Simulation summary

We ran r2SCAN meta-GGA on the NbN/Si (100) interface and found that its interfacial energy per unit area (γ_int) is 0.87 J m-2.
We ran r2SCAN meta-GGA on the Sn/InGaAs₂ (001) interface and found that its interfacial energy per unit area (γ_int) is 0.46 J m-2.
We ran r2SCAN meta-GGA on the PdSn₃/GaAs (110) interface and found that its interfacial energy per unit area (γ_int) is 0.62 J m-2.
When the Al/AlGaN₂ (101̄0) interface is calculated with r2SCAN meta-GGA, the interfacial energy per unit area (γ_int) is -0.03 J m-2.
We ran r2SCAN meta-GGA on Ti2Cu3 on InGaAs2(110) and found that its interfacial energy per unit area (γ_int) is 0.07 J m-2.
When the MnSi/Si (111) interface, with interfacial Mg is calculated with r2SCAN meta-GGA, the interfacial energy per unit area (γ_int) is 1.06 J m-2.
We ran r2SCAN meta-GGA on Co on CdZnTe2(110) and found that its interfacial energy per unit area (γ_int) is 1.63 J m-2.
When the YPb₂/Si (111) interface is calculated with r2SCAN meta-GGA, the interfacial energy per unit area (γ_int) is 0.22 J m-2.
When the VN/AlN (0001) interface is calculated with r2SCAN meta-GGA, the interfacial energy per unit area (γ_int) is 2.13 J m-2.
When Ag3Sb on InAlAs2(001) is calculated with r2SCAN meta-GGA, the interfacial energy per unit area (γ_int) is 0.62 J m-2.
When the TiIr/β-Ga₂O₃ (100) interface is calculated with r2SCAN meta-GGA, the interfacial energy per unit area (γ_int) is -1.09 J m-2.
When the MoN/diamond (100) interface is calculated with r2SCAN meta-GGA, the interfacial energy per unit area (γ_int) is 1.63 J m-2.
When the Er/BeTe (001) interface is calculated with r2SCAN meta-GGA, the interfacial energy per unit area (γ_int) is -1.45 J m-2.
We ran r2SCAN meta-GGA on the TaSi₂/H-terminated diamond (100) interface and found that its interfacial energy per unit area (γ_int) is 2.11 J m-2.
When the RhPb/Ge (100) interface is calculated with r2SCAN meta-GGA, the interfacial energy per unit area (γ_int) is 0.19 J m-2.
We ran r2SCAN meta-GGA on the VGe₂/F-terminated diamond (100) interface and found that its interfacial energy per unit area (γ_int) is -2.81 J m-2.
When the MoN/AlN (101̄0) interface is calculated with r2SCAN meta-GGA, the interfacial energy per unit area (γ_int) is 1.37 J m-2.
We ran r2SCAN meta-GGA on the Lu₃Si₅/AlGaN₂ (0001) interface and found that its interfacial energy per unit area (γ_int) is 0.20 J m-2.
We ran r2SCAN meta-GGA on the Nb₃Ir/In₂AsP (001) interface and found that its interfacial energy per unit area (γ_int) is 0.39 J m-2.
When the PtSn₂/AlN (101̄0) interface is calculated with r2SCAN meta-GGA, the interfacial energy per unit area (γ_int) is 2.09 J m-2.
When EuSi2 on Si(110) is calculated with r2SCAN meta-GGA, the interfacial energy per unit area (γ_int) is 1.09 J m-2.
When the GdSi/InGaP₂ (001) interface is calculated with r2SCAN meta-GGA, the interfacial energy per unit area (γ_int) is -0.87 J m-2.
When the NiSi₂/InAlP₂ (001) interface is calculated with r2SCAN meta-GGA, the interfacial energy per unit area (γ_int) is 0.68 J m-2.
We ran r2SCAN meta-GGA on the Rh₃Se₈/BAs (110) interface and found that its interfacial energy per unit area (γ_int) is 1.14 J m-2.